Q: What does r²SCAN give for an In atom (neighbours O at 2.06, 2.10, 2.14, 2.24, 2.51 and 2.54 Å; nearest metal Zn at 3.13 Å; 4.77 Å from the defect) at an O vacancy (charge +1; the missing O was bonded to 2 Ga and 1 Zn; nearest metals Zn at 1.8 Å, Ga at 1.8 Å, Ga at 2.8 Å, Ga at 3.7 Å and In at 3.9 Å) in low-density a-InGaZnO₄ (ρ = 5.24 g/cm³) (remark: not checked against measurements; a learned potential made the glass; this method's Ga and In couplings were 30 to 70% too small in two measured radicals; the isotropic part lacks core polarization; this form is never the stable one in HSE06)?
A: The ¹¹⁵In isotropic hyperfine coupling constant is 87.6 MHz, the ¹¹⁵In HFCC (smallest-magnitude principal component) is 85.2 MHz, the principal value of A(¹¹⁵In) with the second-largest magnitude is 85.7 MHz and the ¹¹⁵In HFCC (largest-magnitude principal component) is 92.0 MHz.